1. LuSb5TeO12 in No. 1: HSE06+D3 alloy formation enthalpy from the R-3 parent compounds Sb6TeO12 and Lu6TeO12 31.18 meV atom⁻¹